Computed values

With PBEsol+D3, we obtain for substitutional Cl on the O site (Cl_O) in GaPOS3 (P1) (x_Cl = 25%) a total spin moment ms of the cell of 1 μB and a max. atomic spin moment ms of 0.346 μB.
With HSE06, we obtain for SrZrO3 (C2/c) a heat of formation of -3.31 eV atom⁻¹. Measurements on SrZrO3 (Pnma) find a formation enthalpy of -422.6 kcal/mol (298 K).
With SG4, we obtain for the (110) facet of Sc2NiIn2Sn4 (Cmmm) (12.4 Å thin film) a DOS near EF (about ±0.2 eV) of 0.507 states/eV per atom.
With r²SCAN, we obtain for substitutional Cd on the Au site (Cd_Au) in Au2ZnGa2 (P6_3/mmc) (sublattice concentration 1/12) a cell length a of 4.049 angstrom, a c lattice constant of 13.22 angstrom, an average distance from the impurity site to the 8 nearest atoms of 2.771 angstrom and a ΔV_atom/V_atom of 0.988 %.
Calculations on CaB4 (Pnma) with r²SCAN yield a heat of formation of -0.38 eV atom⁻¹.
Calculations on the (010) surface of SrInClBr2 (P21/m) (7.1 Å film) with r²SCAN yield an E_vac − E_VBM of 5.66 eV.
Calculations on a neutral Al vacancy (V_Al) in Sr3AlO (Pm-3m) (40 atoms per supercell) with r²SCAN yield an average outward displacement of the defect's nearest neighbors of 0.080 angstrom and a displacement d_max of the most displaced host atom of 0.080 angstrom.
Calculations on a neutral Sn-on-S antisite in PbSnSSe (P2/m) (32-atom cell, from the pure elements) with r2SCAN-L (remark: doubtful: it includes the strain energy of another functional's geometry) yield an E_f of 2.15 eV.
With r²SCAN, we obtain for a neutral H vacancy (V_H) in BaAlSnH (P3m1) (36-site supercell, all Δμ = 0 relative to the elemental phases) (remark: doubtful) an E_f of 0.86 eV.
Calculations on ordered Ta0.5Nb0.5Pt3 (Pmm2) with r2SCAN+D3(BJ) yield a DOS near EF (about ±0.4 eV) of 0.527 states/eV per atom.
With MACE-MPA-0 (machine-learned potential), we obtain for the (100) surface of YSc2N3 (P4/nmm) (6.5 Å film) a γ_surf of 1.93 J m-2.
With r²SCAN, we obtain for a neutral Ta-on-Nb antisite defect (Ta_Nb) in ordered Ta0.5Nb0.5Ru2Co (P4/mmm) (32-site supercell, all Δμ = 0 relative to the elemental phases) an E_f of -0.22 eV.
Calculations on a neutral Cl vacancy (V_Cl) (12-fold site) in PbCl2-type EuCl2 (24-atom supercell, Eu-rich conditions) with MACE-MPA-0 (machine-learned potential) yield an E_f of -0.16 eV.
With LDA, we obtain for the (010) surface of Sc3Ga2N5 (Immm) (6.7 Å film) (remark: doubtful: it includes the strain energy of another functional's geometry) a γ_surf of 1.28 J m-2.
With PBEsol, we obtain for the (11-20) facet of Ba2NiCu (R3m) (6.4 Å thin film) a DOS near EF (about ±0.2 eV) of 0.617 states/eV per atom.
With WC, we obtain for CdCuSi2P4 (I-4) (remark: doubtful: it includes the strain energy of another functional's geometry) an alloy formation enthalpy from the I-42d parent compounds CuSiP2 and CdSiP2 of 32.22 meV per atom.
With PBEsol, we obtain for substitutional Se on the B site (Se_B) (site 1 of 4) in Fe5NiB6 (Amm2) (sublattice concentration 1/18) a substitution energy E_sub of 3.96 eV.
Calculations on a neutral N vacancy (V_N) (next to 4 Hf and 2 Sc) in Sc3Hf5N8 (R-3m) (32 atoms per supercell) with r²SCAN yield an average outward displacement of the defect's nearest neighbors of 0.041 angstrom and a displacement d_max of the most displaced host atom of 0.059 angstrom.
With r²SCAN, we obtain for Nb4W5 (I4/mmm) a calculated bandgap of 0.00 eV.
With PBEsol, we obtain for a neutral P vacancy (V_P) (site 5 of 5) in InGa6P5As2 (R3m) (42-site supercell, all Δμ = 0 relative to the elemental phases) (remark: doubtful) an E_f of 3.47 eV.
Calculations on Ti3MoCo2 (P4/mmm) with PBEsol yield a stiffness matrix element C33 of 324.7 GPa, a stiffness matrix element C44 of 49.51 GPa, a Poisson's ratio νH in the Hill approximation of 0.370, an isotropic aggregate VP of 5.978 km s⁻¹, an aggregate shear-wave velocity VS of 2.713 km s⁻¹ and a Debye temperature (elastic) of 382.0 K.
Calculations on the (100) surface of Au4Cu5Zn (C2/m) (13.4 Å film) with r²SCAN yield a γ_surf of 1.28 J m-2.
Calculations on a neutral In vacancy (V_In) in Rh7In (Fm-3m) (32-atom supercell, In-rich conditions) with MACE-MPA-0 (machine-learned potential) yield an E_f of 2.54 eV.
Calculations on the (10-11) facet of PdTl2F6 (P-3m1) (10.4 Å thin film) with HSE06 yield an average nearest-neighbor distance ⟨dNN⟩ of 2.134 angstrom, a slab thickness between the outermost nuclei of 9.728 angstrom and a shortest interatomic distance of 1.894 angstrom.
Calculations on Ba4SrMg3Si4 (Pm) with optB88-vdW (remark: doubtful: it includes the strain energy of another functional's geometry) yield an alloy formation enthalpy from the Pnma parent compounds BaSrSi and BaMgSi of 16.08 meV per atom.
Calculations on MgTi2Sn (P4/mmm) with r²SCAN yield a heat of formation of -0.20 eV atom⁻¹.
Calculations on Pt substituting for Ir in Mg3TaIr4 (P4/mmm) (1 in 16) with r²SCAN yield a DOS near EF (about ±0.4 eV) of 0.213 states/eV per atom.
With r²SCAN, we obtain for La3Y2Au3 (Immm) a calculated bandgap of 0.00 eV.
With r²SCAN, we obtain for a (100) surface slab of MgY2S3 (approximately 8 Å thick, {110} in cubic notation) a work function of 2.90 eV.
Calculations on the (11-20) facet of PbCdSnS3 (P3m1) (4.0 Å thin film) with HSE06 yield a conduction band minimum below the vacuum level of 2.86 eV.
With TM, we obtain for a neutral Co vacancy in NiCo2Te4 (I41/amd) (28-atom cell) a DOS near EF (about ±0.4 eV) of 0.527 states/eV per atom.
Calculations on substitutional Au on the Pt site (Au_Pt) in MgLaPt (P4/nmm) (sublattice concentration 1/8) with SCAN yield a DOS near EF (about ±0.4 eV) of 0.667 states/eV per atom.